DFT results

Rb$_{2}$CsKAg$_{4}$Te$_{4}$ [#12]; rSCAN (remark: doubtful: it includes the strain energy of another functional's geometry); mixing energy relative to RbKAg$_{2}$Te$_{2}$ and RbCsAg$_{2}$Te$_{2}$ in the P-3m1 structure: 8.289 meV atom⁻¹